DFT results

DFT (r2SCAN) predicts that Pd₃NiNb₄Hf₄ (I4mm) has a density of states within about 0.4 eV of the Fermi level of 0.751 states/eV per atom and an energy of mixing from HfNbPd and HfNbNi in the P4/nmm structure of 9.698 meV/atom.

evGW0@r2SCAN gives Au₂BaP₄ (Fddd) ((010) in-plane biaxial strain of +1%) (remark: doubtful: the k-points may have missed a band edge, or a crossing of bands) a computed band gap of 0.83 eV.